| crystal | symmetry | system | theory | remark | result |
|---|---|---|---|---|---|
| hexagonal GeSi3 | P-6m2 | (0001) plane strained biaxially by -1% | DFT-LDA | - | ΔE vs. the undeformed cell 2.891 meV per atom; average of the two in-plane principal stresses (tension taken as positive) -2.304 GPa |
| tetragonal GeSi7 | I-42m | (001) plane strained biaxially by +3% | Tersoff (force field) | - | ΔE vs. the undeformed cell 15.58 meV per atom; average of the two in-plane principal stresses (tension taken as positive) 3.999 GPa |
| monoclinic Sn2HfGeN4 | Cm | uniaxial strain ε = +1% along [010] | r²SCAN | - | ΔE vs. the undeformed cell 0.865 meV per atom; axial stress under uniaxial loading (tensile positive) 1.795 GPa |
| L12 Pt3Ag | Pm-3m | +2.4% biaxial strain in the (001) plane | DFT-LDA | doubtful | ΔE vs. the undeformed cell 8.408 meV per atom |
| ST12 germanium | - | strained +1.12% in shear between [110] and [001] | GFN1-xTB (tight binding) | - | ΔE vs. the undeformed cell 0.335 meV per atom; shear stress 0.429 GPa |
| triclinic CuAlCOCl4 | P-1 | uniaxial strain ε = -0.5% along [100] | r2SCAN+D4 | - | ΔE vs. the undeformed cell 0.037 meV per atom; axial stress under uniaxial loading (tensile positive) -0.070 GPa |
| monoclinic YWN3 | Pm | (001) plane strained biaxially by +1.2% | GGA-PBEsol | - | ΔE vs. the undeformed cell 3.202 meV per atom; average of the two in-plane principal stresses (tension taken as positive) 2.880 GPa |
| monoclinic Cd3HgZn2Te6 | Cm | (100) plane strained biaxially by +1% | Stillinger-Weber (force field) | - | ΔE vs. the undeformed cell 1.247 meV per atom; average of the two in-plane principal stresses (tension taken as positive) 0.624 GPa |